mBEEF gives cubic Ti3Te (space group #221) a density of states within about 0.2 eV of the Fermi energy of 1.274 states/eV per atom.